Calculated properties

Compound	Symmetry	System	Functional	Remark	Result
Al2SeS	Cmmm	1 + 1 superlattice	AM05	doubtful: it includes the strain energy of another functional's geometry	ΔEf -0.56 eV/atom
B2 MoW	-	(1,1) superlattice	HSE	-	D(E) averaged from about 0.4 eV below to about 0.4 eV above EF 0.392 states/eV per atom; Voigt–Reuss–Hill shear modulus 157.9 GPa; Young's modulus E in the Hill approximation 405.2 GPa; Poisson's ratio (Voigt–Reuss–Hill average) 0.282; polycrystalline longitudinal sound velocity 5.918 km/s; vt (polycrystal) 3.258 km/s